DFT results

free-standing (-101) slab of monoclinic (P21/c) ZrO2 with 8 cation layers, bare / HSE06 on r2SCAN+rVV10 geometries (remark: not checked against measurements; the k-mesh can miss a band edge) / two-surface average ionization energy (IE) 7.41 eV / average electron affinity (EA) of the top and bottom surfaces 1.96 eV / theoretical bandgap energy (counting any surface states) 5.44 eV
bare (0001) face of ruthenium, HfCl4 adsorbed on a full inhibitor layer of trimethylamine (bound by NMe3 → C3H8N* + ½ H2; 3.2 per nm²), 1.57 nm² cell / transition-state theory on r2SCAN+rVV10 (remark: not checked against measurements; it binds more strongly between the inhibitors; rates may be too high at low temperature; with estimated vibrations) / decadic logarithm of the molecular desorption rate constant in s⁻¹ at 150 °C 12.4
one Pd atom on free-standing monolayer 1T-HfS2 with two S vacancies, one in each face and as close as they can be / r2SCAN+rVV10 (remark: not checked against measurements; leaving the opening costs more) / permeation barrier across the sheet, referenced to the landing site 1.38 eV
amorphous In-Ga-Zn oxide (In:Ga:Zn = 4:2:3), Zn atom (bonded to 4 O; 3.99 Å from the defect) at an O vacancy (charge 0; the missing O was bonded to 1 In, 1 Ga and 1 Zn; nearest metals Ga at 1.6 Å, Zn at 1.7 Å, In at 2.3 Å, In at 3.0 Å and Zn at 3.1 Å) / HSE06 on r2SCAN geometries (remark: such values missed their lab check; a learned potential made the glass) / electric quadrupole interaction constant C_Q(⁶⁷Zn) 16.2 MHz
methylated amorphous SiO2 (a model of SiOCH), with 2.8 Si-CH3 and 1.4 OH per nm², MoO2Br2 adsorbed, 1.45 nm² cell / transition-state theory on HSE06-D3(BJ)//r2SCAN+rVV10 (remark: not checked against measurements; one patch of a glass that a learned potential made; the slab may have a lower form) / molecular desorption activation energy from the local Arrhenius slope at 250 °C 0.83 eV / decadic logarithm of the molecular desorption rate constant in s⁻¹ at 150 °C 7.5 / decadic logarithm of the molecular desorption rate constant in s⁻¹ at 250 °C 9.4 / decadic logarithm of the molecular desorption rate constant in s⁻¹ at 350 °C 10.7 / decadic logarithm of the molecular desorption rate constant in s⁻¹ at 450 °C 11.6
Al-Sc compound Al3Sc (space group Pm-3m, #221), free-standing (111) slab, 0.71 nm thick,, 3 atomic layers / PBEsol on rescaled r2SCAN geometries (remark: this method missed its lab check on elements' work functions) / work function 4.25 eV
Ir thermal ALD on Ir(111) with Ir(Me-amd)(CO)2 precursor and N2O co-reactant, doses: 10 Pa for 2 s then 100 Pa for 10 s, with 5 s purges, Me-amd: N,N'-dimethylacetamidinate / a mean-field microkinetic model on optB88-vdW//rev-vdW-DF2 (worse than guessing on published processes) (remark: this model missed its lab check; the model has no sink for the precursor's carbon, so any that stays limits growth; self-limited growth, with solid C favoured) / net Ir loading per cycle at T = 200 °C 2.9 atoms/nm²
amorphous InGaZnO4 with 6.9 OH groups/nm², C atom (bonded to 2 C and N) of intact adsorbed aniline, coverage 0.86 per nm² / r2SCAN ΔSCF on r2SCAN+rVV10 geometries (remark: its lab check passed, but had no case like this; one small patch, and a learned potential made the glass; the surface is metastable, as it has a lower form) / C 1s BE (vs. E_vac of the adsorbate-free surface, one-point calibration to experiment) 291.06 eV
(110) surface of silicon covered by hydrogen atoms, band of the Si-H stretch of SiH bonded to Ge and two Si (one mode per cell) at the reacting site before the step H* + H* → H2(g) (at two bonded surface atoms (Ge-H and Ge-H)), 1.3 nm² cell / PBEsol (remark: not checked against measurements; rough, from few k-points) / absolute IR intensity A per cell (E ∥ surface, both directions summed) 64 km/mol
TaN (tantalum nitride) (space group P-6m2, #187), WC-type structure, under a constant hydrostatic tension of 2 GPa, in shear on (0001) along [1-100], other stresses relaxed, stress and strain counted from the hydrostatic state / PBEsol / true shear stress at a shear strain of 15.2% 27.9 GPa / true shear stress at a shear strain of 17.5% 26.9 GPa
gas-phase reaction WOCl → WCl + O / r2SCAN-D4//PBE0-D3(BJ) (remark: not checked against measurements) / reaction enthalpy at 298 K 732.5 kJ mol⁻¹
gas-phase dissociative electron attachment e⁻ + Ru(MeCp)H → RuH⁻ + MeCp / PBE0-D3(BJ)//ωB97X-D3(BJ) (remark: not checked against measurements) / thermochemical threshold at 0 K 2.98 eV
reaction Ta(N(CH3)2)5(g) + 3 Al(CH3)3(g) → Al3Ta(s) + 5 CH3NCH2(g) + 2 C2H6(g) + 5 CH4(g) / ωB97M-V with measured sublimation enthalpies and rev-vdW-DF2's formation energy of the solid (remark: this method missed its lab check) / ΔH(298 K) of reaction 1.27 eV
TiTaN2 (space group I41/amd), W migration by the interstitial mechanism, an ordered alloy / r2SCAN (remark: not checked against measurements) / activation energy for migration in the [100] direction 1.59 eV / migration barrier in all three dimensions 1.82 eV / highest saddle-point energy along the W diffusion path relative to bulk W 10.65 eV
GaAs (F-43m) with Ge on 3.7% of the As sites (8.1×10²⁰ cm⁻³), periodic array of neutral dopants, at the undoped r2SCAN lattice, no spin-orbit coupling / HSE06 on r2SCAN geometries (remark: not checked against measurements) / energy shift upon doping of the lowest component of the split valence band maximum -0.556 eV / spectral weight of the lowest sublevel of the split valence band edge 10 % / doping-induced shift of the second-lowest sublevel of the split valence band edge 0.196 eV / spectral weight carried by the second-lowest component of the split valence band maximum 90 %
reaction Rh(PF3)4(g) + e⁻ → Rh(PF3)3(g) + PF3⁻(g) / B2GP-PLYP-D3(BJ)//ωB97X-D3(BJ) (remark: not checked against measurements) / thermochemical threshold at 0 K 1.83 eV
Nb4N3 (space group I4/mmm), Cu on N's site, the lowest of the inequivalent sites, rich limits set by the pure elements or spontaneous vacancies, ignoring other compounds / RPBE on r2SCAN geometries (remark: not checked against measurements) / solution energy of Cu under Nb-rich conditions, relative to bulk Cu 3.24 eV / solution energy of Cu under N-rich conditions, relative to bulk Cu 5.07 eV
wurtzite AlN doped with 16.7% Gd on the cation sites, (0001) film at +3% biaxial strain, one quasi-random Al40Gd8N48 cell, single domain / r2SCAN (remark: not checked against measurements) / elastic constant C11 274 GPa / elastic constant C12 102 GPa / elastic constant C13 104 GPa / elastic constant C33 252 GPa / elastic constant C44 105 GPa
gaseous CCl4⁺, doublet, in loosely held pieces, cation of: carbon tetrachloride / ωB97X-D3(BJ) / zero point energy (ZPE) 0.243 eV / lowest harmonic wavenumber ν̃_min 44 cm⁻¹ / maximum harmonic vibrational wavenumber 1032 cm⁻¹
AlN (space group P63mc), ordered alloy with C on 1 of 8 Al sites, wurtzite structure, neutral Al7CN8 cell of symmetry P3m1, in shear on (10-10) along [-12-10], other stresses relaxed / RPBE / true shear stress at a shear strain of 19.2% 16.4 GPa / true shear stress at a shear strain of 21% 16.5 GPa / true shear stress at a shear strain of 22.8% 16.0 GPa / true shear stress at a shear strain of 24.5% 14.3 GPa
InAs (space group F-43m) doped with 5.6×10²⁰ cm⁻³ Sn occupying 3.12% of the In sublattice, periodic array of neutral dopants, at the undoped r2SCAN+rVV10 lattice, no spin-orbit coupling / LAK on r2SCAN geometries (remark: not checked against measurements) / rigid-band EF − E_CBM of the pure host at equal electron concentration 1.183 eV / rigid-band DOS at EF of the host at the same n-type carrier concentration 3.2e+21 per eV per cm³
sinoite (Si2N2O), V_N-H_i associate, charge +1, spin 1/2, about C1 symmetry, nucleus: O with 2 Si at 1.59 to 1.64 Å, 4.62 Å from the atom with the most spin / r2SCAN on HSE06 geometries (remark: this charge is never the stable one) / oxygen-17 quadrupole coupling constant (QCC) -4.74 MHz / net unpaired spin inside the atomic Voronoi polyhedron 0.034 electrons
5-layer stack of MoS2 in AbA BcB CaC BcB CbC stacking, sites lettered from the bottom, anions in capitals / r2SCAN+rVV10 / interplanar spacing across the van der Waals gap between layers 1 and 2 from the bottom 3.100 Å / interplanar spacing across the van der Waals gap between layers 2 and 3 from the bottom 3.091 Å / interplanar spacing across the van der Waals gap between layers 3 and 4 from the bottom 3.091 Å / interplanar spacing across the van der Waals gap between layers 4 and 5 from the bottom 3.119 Å
gas-phase electron-impact dissociative ionization e + SiH2(NH2)2 → SiH(NH2)2⁺ + H + 2e / r2SCAN-D4//ωB97X-D3(BJ) (remark: not checked against measurements) / thermochemical threshold at 0 K 9.72 eV